Simulation summary

Calculations on Pt2TiGa in P63/mmc with r2SCAN+rVV10 yield a principal EFG component Vzz at Ga of 11.51 10²¹ V/m², a gallium quadrupole asymmetry parameter of 0.00, a zero-field NQR transition frequency of Ga-69 of 23.79 MHz and a ⁶⁹Ga quadrupole coupling constant of 47.58 MHz.
With r2SCAN, we obtain for NH4GaBr4 in I41/a a principal EFG component Vzz at Ga of 1.21 10²¹ V/m², a gallium quadrupole asymmetry parameter of 0.00, a zero-field NQR transition frequency of Ga-69 of 2.50 MHz and a ⁶⁹Ga quadrupole coupling constant of 4.99 MHz.